{"formula": "cubic carbon", "sg": "Fd-3m, no. 227", "case": "O-Sn pair (O_C–Sn_C), charge 0, Cs symmetry", "xc": "HSE06 at r2SCAN's lattice", "mean separation of the defect's oxygen atom from 2 neighbouring carbon atoms [Å]": 1.388}